Simulation summary

With DFT (r2SCAN), we obtain for Bi3SbO7 (C222_1) a number of 6s electrons per bismuth atom in filled states of 1.8, a normalized first moment of the occupied Bi 6s projected density of states about the VBM of -8.46 eV, a number of 6p electrons per bismuth atom in filled states of 1.3, a normalized first moment of the occupied Bi 6p projected density of states about the VBM of -4.10 eV, a number of 5s electrons per antimony atom in filled states of 0.7 and a normalized first moment of the occupied Sb 5s projected density of states about the VBM of -8.82 eV.

With DFT (r2SCAN), we obtain for Nb3CoAl2C (Fd-3m) a number of 2p electrons per carbon atom in filled states of 3.2 and a normalized first moment of the occupied C 2p projected density of states about EF of -4.36 eV.

Calculations on Sc5P4O (I4) with DFT (r2SCAN) yield a number of 3d electrons per scandium atom in filled states of 1.8, a normalized first moment of the occupied Sc 3d projected density of states about EF of -3.34 eV, a number of 3p electrons per phosphorus atom in filled states of 4.1, a normalized first moment of the occupied P 3p projected density of states about EF of -3.29 eV, a number of 2p electrons per oxygen atom in filled states of 5.0 and a normalized first moment of the occupied O 2p projected density of states about EF of -5.23 eV.

Calculations on Zr5Ga2Sb (I4/mcm) with DFT (r2SCAN) yield a number of 5s electrons per antimony atom in filled states of 1.4, a normalized first moment of the occupied Sb 5s projected density of states about EF of -10.20 eV, a number of 5p electrons per antimony atom in filled states of 3.6 and a normalized first moment of the occupied Sb 5p projected density of states about EF of -3.55 eV.

With r2SCAN+rVV10, we obtain for Au3SnBi2 (Cmcm) a number of 6s electrons per bismuth atom in filled states of 1.9, a normalized first moment of the occupied Bi 6s projected density of states about EF of -11.07 eV, a number of 6p electrons per bismuth atom in filled states of 3.2 and a normalized first moment of the occupied Bi 6p projected density of states about EF of -3.34 eV.

Calculations on Y4CrOS6 (Pmn2_1) with DFT (r2SCAN) yield a number of 3p electrons per sulfur atom in filled states of 4.8 and a normalized first moment of the occupied S 3p projected density of states about the VBM of -3.62 eV.

With DFT (r2SCAN), we obtain for InGaSn3 (P2_1/m) a number of 4p electrons per gallium atom in filled states of 1.9, a normalized first moment of the occupied Ga 4p projected density of states about EF of -4.05 eV, a number of 5s electrons per tin atom in filled states of 1.5, a normalized first moment of the occupied Sn 5s projected density of states about EF of -6.86 eV, a number of 5p electrons per tin atom in filled states of 2.4 and a normalized first moment of the occupied Sn 5p projected density of states about EF of -3.15 eV.

Calculations on Ni5GeSe2 (I4/mmm) with r2SCAN+rVV10 yield a number of 4p electrons per selenium atom in filled states of 4.4 and a normalized first moment of the occupied Se 4p projected density of states about EF of -4.23 eV.

Calculations on CaNiRhO4 (C2/c) with r2SCAN+U yield a number of 3d electrons per nickel atom in filled states of 8.2, a normalized first moment of the occupied Ni 3d projected density of states about EF of -3.45 eV, a number of 4d electrons per rhodium atom in filled states of 7.0, a normalized first moment of the occupied Rh 4d projected density of states about EF of -3.24 eV, a number of 2p electrons per oxygen atom in filled states of 5.0 and a normalized first moment of the occupied O 2p projected density of states about EF of -3.63 eV.

With DFT (r2SCAN), we obtain for Mg8In2Ga (C2/m) a number of 4p electrons per gallium atom in filled states of 3.5 and a normalized first moment of the occupied Ga 4p projected density of states about EF of -2.55 eV.

With DFT (r2SCAN), we obtain for Sr2Pt4GaSi3 (P-4m2) a number of 3p electrons per silicon atom in filled states of 3.0 and a normalized first moment of the occupied Si 3p projected density of states about EF of -3.80 eV.

Calculations on Sc3Ni2RuGa3 (P-62m) with DFT (r2SCAN) yield a number of 4s electrons per gallium atom in filled states of 1.2, a normalized first moment of the occupied Ga 4s projected density of states about EF of -6.79 eV, a number of 4p electrons per gallium atom in filled states of 2.4 and a normalized first moment of the occupied Ga 4p projected density of states about EF of -2.74 eV.

Calculations on Sc2Au2Ga (P4/mbm) with DFT (r2SCAN) yield a number of 4p electrons per gallium atom in filled states of 2.6 and a normalized first moment of the occupied Ga 4p projected density of states about EF of -2.57 eV.

With DFT (r2SCAN), we obtain for Rh2GeP (P2_1/c) a number of 4d electrons per rhodium atom in filled states of 8.2, a normalized first moment of the occupied Rh 4d projected density of states about EF of -3.45 eV, a number of 4s electrons per germanium atom in filled states of 1.4, a normalized first moment of the occupied Ge 4s projected density of states about EF of -9.35 eV, a number of 4p electrons per germanium atom in filled states of 2.6 and a normalized first moment of the occupied Ge 4p projected density of states about EF of -4.14 eV.

With r2SCAN+rVV10, we obtain for Pb2OI2 (C2/m) a number of 5p electrons per iodine atom in filled states of 5.3 and a normalized first moment of the occupied I 5p projected density of states about the VBM of -1.57 eV.

With DFT (r2SCAN), we obtain for Ta2Co21B6 (Fm-3m) a number of 5d electrons per tantalum atom in filled states of 4.0, a normalized first moment of the occupied Ta 5d projected density of states about EF of -3.25 eV, a number of 3d electrons per cobalt atom in filled states of 7.8, a normalized first moment of the occupied Co 3d projected density of states about EF of -2.57 eV, a number of 2p electrons per boron atom in filled states of 2.9 and a normalized first moment of the occupied B 2p projected density of states about EF of -4.66 eV.